Computed values

Calculations on CaCuP (P6_3/mmc) (biaxially strained by +1.5% in the (0001) plane) with PET-MAD-S 1.6 (machine-learned potential) yield an atomic volume of 18.7 Å³/atom.